Ga4Al2N3P3 (P3m1)
functional: DFT-PBEsol
formation energy from the elements: -0.4 eV/atom

Cd2TeS (P4/mmm, No. 123)
functional: PET-OMat-S (machine-learned potential)
V/N: 25 A^3/atom